near-interface V_Si at SiO2/4H-SiC(11-20), 2.3 Å into the 4H-SiC from interface 1, at a site bonded to 4 C, Fermi level at the VBM of 4H-SiC, against Si by HISS (remark: one site in one model; the defect moves or rebonds away from this site; a broken-symmetry spin state; not checked against measurements) -> formation energy (charge 0) 7.09 eV
interstitial-type O defect near the boundary of non-crystalline Hf0.5Zr0.5O2 on non-crystalline SiO2, 4.0 Å into the amorphous Hf0.5Zr0.5O2 from interface 1, bonded to 3 Hf + 1 O at charge +2, bonded to 1 Hf + 1 Si at charge -2, Fermi level at the VBM of amorphous Hf0.5Zr0.5O2, against O2 molecules by DFT (r2SCAN) (remark: one site in one model; includes a wider rearrangement of the stack; not converged with the cell's size; its depth differs with its charge; not checked against measurements) -> formation energy (charge -1) 1.95 eV, formation energy (charge -2) 2.28 eV
interstitial hydrogen in amorphous indium germanium oxide (In:Ge = 5:1), average over sites, Fermi energy at the conduction band bottom, with respect to ½H2 by HSE06 (relaxed in HSE06) (remark: a learned potential made the glass; not checked against measurements; some of its traps are shallow in r2SCAN, and may ionise in a larger cell) -> formation energy (charge -1) 0.71 eV
CH3C/Ir(100) by r2SCAN+rVV10//rev-vdW-DF2 (remark: the same calculation in rev-vdW-DF2 missed its lab check) -> formation energy (against CH4(g) and H2(g)) 0.63 eV